First-principles data

[r²SCAN+rVV10] Cs₃Tl₃PbBr₈ (R-3m, No. 166): electron DOS effective mass = 0.56 m_e, conduction-band effective DOS at 300 K = 1.1e+19 cm⁻³, spacing of the two lowest CBs = 0.64 eV, effective hole mass = 2.4 m_e, hole density-of-states effective mass = 4.5 m_e, N_v at 300 K = 2.4e+20 cm⁻³
[r2SCAN meta-GGA] Pr₃UO₆Cl₃ (P6₃/m, No. 176): electron DOS effective mass = 4.6 m_e, conduction-band effective DOS at 300 K = 2.5e+20 cm⁻³, spacing of the two lowest CBs = 0.00 eV, effective hole mass = 1.4 m_e, hole density-of-states effective mass = 1.3 m_e, N_v at 300 K = 3.6e+19 cm⁻³
[r²SCAN+rVV10] C₆H₄AgN₃O₃ (P-1, No. 2): electron DOS effective mass = 4.3 m_e, conduction-band effective DOS at 300 K = 2.2e+20 cm⁻³, spacing of the two lowest CBs = 0.03 eV, effective hole mass = 6.9 m_e, hole density-of-states effective mass = 7.9 m_e, N_v at 300 K = 5.5e+20 cm⁻³
[r²SCAN+rVV10] Na₂Pb₃USe₆ (C2/m, No. 12): electron DOS effective mass = 11 m_e, conduction-band effective DOS at 300 K = 9.7e+20 cm⁻³, energy distance to the next-lowest conduction band with the same spin orientation = 0.01 eV, effective hole mass = 1.6 m_e, hole density-of-states effective mass = 1.2 m_e, N_v at 300 K = 3.3e+19 cm⁻³
[r2SCAN meta-GGA] CaMg4S5 (C2/m): electron DOS effective mass = 0.69 m_e, conduction-band effective DOS at 300 K = 1.4e+19 cm⁻³, spacing of the two lowest CBs = 0.13 eV, effective hole mass = 1.1 m_e, hole density-of-states effective mass = 2.0 m_e, N_v at 300 K = 7.3e+19 cm⁻³
[r2SCAN meta-GGA] BaCu(TeO₃)₂ (C2/c, No. 15): electron DOS effective mass = 21 m_e, conduction-band effective DOS at 300 K = 2.4e+21 cm⁻³, energy distance to the next-lowest conduction band with the same spin orientation = 0.01 eV, hole density-of-states effective mass = 16 m_e, N_v at 300 K = 1.6e+21 cm⁻³, valence-band separation E_v1 − E_v2 within the VBM spin channel = 0.00 eV
[r2SCAN meta-GGA] Nb₂Rh₂InBi (I-42d, No. 122): electron DOS effective mass = 0.53 m_e, conduction-band effective DOS at 300 K = 9.8e+18 cm⁻³, spacing of the two lowest CBs = 0.00 eV, effective hole mass = 0.46 m_e, hole density-of-states effective mass = 0.83 m_e, N_v at 300 K = 1.9e+19 cm⁻³
[r²SCAN+rVV10] Na₅AuCl₄ (I4/mmm, No. 139): electron DOS effective mass = 1.9 m_e, conduction-band effective DOS at 300 K = 6.6e+19 cm⁻³, spacing of the two lowest CBs = 1.84 eV, effective hole mass = 0.68 m_e, hole density-of-states effective mass = 1.2 m_e, N_v at 300 K = 3.3e+19 cm⁻³